First-principles data

overall ALD reaction Mo(CH2CHCHCH2)3(g) + 6 HCHO(g) → Mo(s) + 6 C2H2(g) + 6 CO(g) + 9 H2(g) by ωB97M-V with measured sublimation enthalpies (remark: this method missed its lab check) -> change in enthalpy on reaction, ΔH, at 298 K 10.67 eV
clean (110) facet of W, reaction Hf(NMe2)4 → Hf(NMe2)3* + NMe2* (Hf(NMe2)4 = tetrakis(dimethylamido)hafnium) at a full inhibitor layer of pyrrole (bound by pyrrole → C4H4N* + ½ H2; 4.7 per nm²), 1.48 nm² cell, gas at 10 Pa by transition-state theory on optB88-vdW//r²SCAN+rVV10 (remark: not checked against measurements; from a constrained structure, not a true saddle; with estimated vibrations) -> log10 of the forward rate constant from the adsorbed state (s⁻¹) at 250 °C -38.1
amorphous In-Zn-O with In:Zn = 1:3, O atom (bonded to 1 In and 3 Zn; 3.83 Å from the defect) at an O vacancy (charge +2; the missing O was bonded to 1 In and 3 Zn; nearest metals Zn at 2.0 Å, Zn at 2.3 Å, In at 2.6 Å, Zn at 2.7 Å and Zn at 3.3 Å) by r2SCAN (remark: such values missed their lab check; a learned potential made the glass) -> C_Q (e²qQ/h) of ¹⁷O -1.05 MHz, EFG asymmetry parameter η 0.88
isolated system of one neutral copper atom and one neutral osmium atom, lowest electronic state found, spin-unrestricted by scalar-relativistic r²SCAN -> expectation value of the total spin-squared operator S² at r = 0.8 Å 3.76, expectation value of the total spin-squared operator S² at r = 0.9 Å 3.76, expectation value of the total spin-squared operator S² at r = 1 Å 3.76, expectation value of the total spin-squared operator S² at r = 1.1 Å 3.76, expectation value of the total spin-squared operator S² at r = 1.2 Å 0.78, expectation value of the total spin-squared operator S² at r = 1.3 Å 0.77
vacant O site in amorphous In–Zn oxide (In:Zn = 5:1) by r2SCAN (remark: a learned potential made the glass; not checked against measurements; the RPA puts such levels lower in energy; leaves out sites that trap nothing; some of its traps are shallow in r2SCAN, and may ionise in a larger cell) -> SD of the (+2/0) CTL over sites 0.46 eV, SD of the (+2/0) CTL over sites, with any downhill hop taken in both charge states 0.36 eV, site-to-site spread (SD) of the +2/0 CTL, both charge states held at one site 0.42 eV
triclinic MoOCl4 [P-1, triclinic] by r²SCAN+rVV10//rev-vdW-DF2 (remark: not checked against measurements; has imaginary modes) -> harmonic free energy of formation at 200 °C from solid Mo and O2 gas at 1 bar and Cl2 gas at 1 bar -0.981 eV per atom, harmonic free energy of formation at 300 °C from solid Mo and O2 gas at 1 bar and Cl2 gas at 1 bar -0.918 eV per atom, harmonic free energy of formation at 400 °C from solid Mo and O2 gas at 1 bar and Cl2 gas at 1 bar -0.856 eV per atom
the gas-phase ligand exchange Ti(N(CH3)2)4 + BH3 → TiH(N(CH3)2)3 + BH2N(CH3)2 by ωB97M-V//ωB97X-D3(BJ) -> κ_Eckart (highest TS, 100 °C) 1, κ_Eckart (highest TS, 200 °C) 1, κ_Eckart (highest TS, 300 °C) 1, κ_Eckart (highest TS, 400 °C) 1
zinc-blende Si0.5Ge0.5, interstitial Au (Au_i) diffusion, an ordered alloy, path: the lowest for long-range travel, charge +1 by PBEsol (remark: not checked against measurements) -> diffusion energy barrier 0.29 eV